Calculations on an ordered monolayer of the phosphonic acid C12H11O3P (R-PO(OH)2 → RPO3H* + ½ H2, R = biphenyl-4-yl) on clean Ir(111) (2-molecule cell, 5.24 molecules/nm²) with rev-vdW-DF2 yield a number of adsorbate–surface bonds averaged over the molecules of 3 per molecule and an average O–Ir bond length (molecule–surface) of 2.28 Å.

With rev-vdW-DF2, we obtain for an ordered monolayer of the carboxylic acid C13H10O2 (R-COOH → RCOO* + H*, R = biphenyl-4-yl, H* on a surface anion) on uncoated rutile-phase TiO2(110) (2-molecule cell, 3.49 molecules/nm²) (remark: sensitive to the slab's thickness) a number of adsorbate–surface bonds averaged over the molecules of 1.5 per molecule and an average O–Ti bond length (molecule–surface) of 2.03 Å.

With rev-vdW-DF2, we obtain for an ordered monolayer of the carboxylic acid C8H8O2 (R-COOH → RCOO* + H*, R = benzyl, H* on a surface anion) on adsorbate-free GaN(10-10) (1-molecule cell, 3.04 molecules/nm²) a number of adsorbate–surface bonds averaged over the molecules of 2 per molecule and an average O–Ga bond length (molecule–surface) of 1.98 Å.

Calculations on an ordered monolayer of the thiol C6HF5S (R-SH → RS* + ½ H2, R = pentafluorophenyl) on clean W(110) (2-molecule cell, 3.54 molecules/nm²) with rev-vdW-DF2 (remark: a packing with broken molecules is lower, so the layer may not last) yield a number of adsorbate–surface bonds averaged over the molecules of 3 per molecule and an average S–W bond length (molecule–surface) of 2.48 Å.